DFT results

gas-phase WH$_{2}$(O)F$_{2}$···BH$_{3}$ adduct formed prior to ligand exchange to WH$_{3}$(O)F and BH$_{2}$F, spin multiplicity 1 / ωB97X-D3(BJ) / B–F separation for the bond created by the reaction 3.03 Å / Mayer bond order of the B–F bond formed in the reaction 0.00